First-principles data

crystal  symmetry  system  functional  remark  result
monoclinic Na₂ZnSnSSe₃  Cm, No. 8  -  PBEsol  doubtful: the gap is so narrow that the bands may be inverted  electron effective mass 0.16 m_e
δ′-niobium mononitride  -  -  optB86b-vdW  -  density of states within about 0.4 eV of the Fermi level 0.220 states/eV per atom
CaWO4  C2/c  Sb substituting for W, 1 in 4  r2SCAN  -  mean distance from the doped site to its 4 nearest neighbours 1.894 Å
tetragonal TiZrCN  P4mm, No. 99  B_C (next to 5 Ti and 1 Zr), 1 of 8 replaced  r2SCAN  -  density of states within about 0.4 eV of the Fermi level 0.243 states/eV per atom
orthorhombic TaMoSi  Pnma, No. 62  -  optB86b-vdW  -  computed band gap 0.00 eV
TiCoNiCu  -  (110) film, about 8 Å thick, with Ag for the outermost Cu  PBEsol  -  mean distance to the nearest neighbour 2.387 Å; height between the outermost atoms 7.443 Å; distance from a replaced site to the nearest atom of the rest of the film 2.577 Å
L12 TiRh₃  -  Al_Ti, 1 of 8 replaced  HSE06  -  density of states within about 0.4 eV of the Fermi level 0.575 states/eV per atom
tetragonal La₂PdCu₃Ge₄  P-4m2, No. 115  Pd_Cu× (5-fold site), 30-atom simulation cell  PBEsol  -  density of states within about 0.4 eV of the Fermi level 0.442 states/eV per atom
trigonal chromium selenide bromide (CrSeBr)  P3m1, No. 156  two-dimensional crystal, 1 layer thick  r2SCAN+rVV10  doubtful  ionization potential 5.89 eV
Ag6ZrSnSe8  Amm2  -  HSE06  -  density of states within about 0.4 eV of the Fermi level 0.550 states/eV per atom; energy of mixing from Ag3SnSe4 and Ag3ZrSe4 in the I-42m structure 5.386 meV/atom
rhombohedral Tl₂ZrBr₆  R-3, No. 148  In_Tl, 1 of 8 replaced  r2SCAN+rVV10  -  lattice constant a 7.433 Å; lattice constant c 17.96 Å; mean distance from the doped site to its 9 nearest neighbours 3.599 Å; change in volume per atom 0.299 %
tetragonal Au₁₄ZnIn  P4/mmm, No. 123  -  OFR2  -  density of states within about 0.4 eV of the Fermi level 0.322 states/eV per atom
TiMn2Ge  Fm-3m  Ta substituting for Ti, 1 in 8  GAM  doubtful: it includes the strain energy of another functional's geometry  substitution energy 0.65 eV
monoclinic MgCd₃HgSeTe₄  Cm, No. 8  -  PBEsol  -  volume 32.8 Å³/atom
monoclinic iridium (Ir)  C2/m, No. 12  V_Ir× (site 2 of 2), 27-atom supercell, elemental reference states  PET-OMAD-S (machine-learned potential)  -  formation energy 1.68 eV
tetragonal W₃B₂(101) surface  P4/mbm, No. 127  d_slab = 7.0 Å  PBEsol  -  density of states within about 0.2 eV of the Fermi level 0.601 states/eV per atom
tetragonal ordered Hf₀.₈Ti₀.₂C  I4/m, No. 87  -  MACE-MPA-0 (machine-learned potential)  -  formation energy -0.97 eV/atom
rock-salt tin(II) selenide  -  -  HSE06  -  computed gap between filled and empty levels 0.000 eV
triclinic SrBiNO₅  P1, No. 1  V_O× (site 6 of 6), 32-atom supercell, elemental reference states  r2SCAN  -  formation energy 1.33 eV
NiAl5  -  (110) film, about 8 Å thick, with Ti for the outermost Al  MS-B86bl  -  density of states within about 0.2 eV of the Fermi level 0.661 states/eV per atom; spin polarisation near the Fermi level 3.00 %; largest spin moment on one atom 0.498 μB
orthorhombic ordered Al₀.₄Ga₀.₆P  Imm2, No. 44  -  TASK  -  computed band gap 2.46 eV
orthorhombic Cd₂ZnO₃  Imm2, No. 44  -  PBEsol  -  formation energy -1.15 eV/atom
monoclinic GaAl₄PAs₄  Cm, No. 8  Ge_As (site 4 of 4), 1 of 16 replaced  HSE06  -  computed widest gap near the Fermi level 1.795 eV; computed gap between filled and empty levels 0.000 eV
In5P2As3  I-4m2  (100) surface, 6.4 Å film  HSE06  -  ionization potential 5.36 eV